ZnSnGe4As2 (#115) by r2SCAN+rVV10 → bulk modulus 67 GPa
Y3Sb2Te3 (#139) by r2SCAN+rVV10 → bulk modulus 59 GPa